Q: What does r2SCAN+U give for Zn2CoF6 in C2/c?
A: The field gradient Vzz (Zn) is 3.98 ×10²¹ V/m², the field gradient's asymmetry (Zn) is 0.50, the quadrupole coupling size (Zn) is 11.7 MHz, the highest NQR line (Zn) is 3.37 MHz, the field gradient Vzz (Co) is -8.56 ×10²¹ V/m² and the field gradient's asymmetry (Co) is 0.54.

Task: estimate the DFT-r2SCAN result for Co3CdN in Pm-3m.
Answer: field gradient Vzz (Co) 1.17 ×10²¹ V/m², field gradient's asymmetry (Co) 0.00, quadrupole coupling size (Co) 11.9 MHz, highest NQR line (Co) 2.55 MHz, field gradient Vzz (Cd) 0.00 ×10²¹ V/m² and field gradient Vzz (N) 0.00 ×10²¹ V/m²

Q: What does DFT-r2SCAN give for Zr4P3S in R-3m?
A: The field gradient Vzz (S) is 0.47 ×10²¹ V/m², the field gradient's asymmetry (S) is 0.00, the quadrupole coupling size (S) is 0.787 MHz and the highest NQR line (S) is 0.393 MHz.

Task: estimate the DFT-r2SCAN result for LaNiPdSnAs in P4/nmm.
Answer: field gradient Vzz (La) -4.14 ×10²¹ V/m², field gradient's asymmetry (La) 0.00, quadrupole coupling size (La) 20.6 MHz, highest NQR line (La) 4.42 MHz, field gradient Vzz (Ni) -1.24 ×10²¹ V/m² and field gradient's asymmetry (Ni) 0.00

Task: estimate the r2SCAN+U result for Fe2P2O7 in P21/c.
Answer: field gradient Vzz (Fe) 16.0 ×10²¹ V/m², field gradient's asymmetry (Fe) 0.30, field gradient Vzz (P) 6.38 ×10²¹ V/m² and field gradient's asymmetry (P) 0.15

Q: What does DFT-r2SCAN give for Ba3Sr(C2O4)4 in P1?
A: The field gradient Vzz (Sr) is 1.92 ×10²¹ V/m², the field gradient's asymmetry (Sr) is 0.25, the quadrupole coupling size (Sr) is 14.2 MHz and the highest NQR line (Sr) is 2.35 MHz.

Task: estimate the DFT-r2SCAN result for CaMg2Pd4Sn in R-3m.
Answer: field gradient Vzz (Ca) 0.82 ×10²¹ V/m², field gradient's asymmetry (Ca) 0.00, quadrupole coupling size (Ca) 0.808 MHz, highest NQR line (Ca) 0.173 MHz, field gradient Vzz (Mg) -0.04 ×10²¹ V/m² and field gradient's asymmetry (Mg) 0.00

Task: estimate the r2SCAN+rVV10 result for BaAg2SnSe2S2 in C2.
Answer: field gradient Vzz (Se) 25.8 ×10²¹ V/m², field gradient's asymmetry (Se) 0.77, field gradient Vzz (S) 11.3 ×10²¹ V/m², field gradient's asymmetry (S) 0.75, quadrupole coupling size (S) 19.0 MHz and highest NQR line (S) 10.4 MHz

Task: estimate the r2SCAN+rVV10 result for Y8CTe3Se3 in R-3m.
Answer: field gradient Vzz (C) 0.01 ×10²¹ V/m², field gradient Vzz (Te) 5.54 ×10²¹ V/m², field gradient's asymmetry (Te) 0.00, field gradient Vzz (Se) 2.03 ×10²¹ V/m² and field gradient's asymmetry (Se) 0.58

Q: What does DFT-r2SCAN give for Pd7Bi2 in P42/mnm?
A: The field gradient Vzz (Bi) is 4.62 ×10²¹ V/m², the field gradient's asymmetry (Bi) is 0.29, the quadrupole coupling size (Bi) is 47.1 MHz and the highest NQR line (Bi) is 7.80 MHz.

Task: estimate the r2SCAN+rVV10 result for Ba4As2O in Cmce.
Answer: field gradient Vzz (As) -5.71 ×10²¹ V/m², field gradient's asymmetry (As) 0.05, quadrupole coupling size (As) 43.0 MHz, highest NQR line (As) 21.5 MHz, field gradient Vzz (O) 4.74 ×10²¹ V/m² and field gradient's asymmetry (O) 0.02

Task: estimate the DFT-r2SCAN result for CaLaMgNbO6 in Cm.
Answer: field gradient Vzz (Ca) -2.39 ×10²¹ V/m², field gradient's asymmetry (Ca) 0.44, quadrupole coupling size (Ca) 2.36 MHz, highest NQR line (Ca) 0.495 MHz, field gradient Vzz (La) -14.2 ×10²¹ V/m² and field gradient's asymmetry (La) 0.61